Crystal; Space group; Method; Elastic shear modulus [GPa]; E [GPa]
monoclinic K18Pr16S32Se3; P2; r2SCAN+rVV10; 26; 65